First-principles data

According to rev-vdW-DF2, the band of the symmetric C-H stretch of CH3 bonded to Si (3 modes per cell) at the reacting site after the step O-H* + SiMe3(NMe2) → O-SiMe3* + HNMe2 on α-cristobalite SiO₂(101) surface with 4.9 single silanol groups per nm² (cell covering 1.6 square nanometres) (remark: not checked against measurements; the product may have lower forms) has an IR intensity per cell with the field normal to the surface of 1.7 km/mol.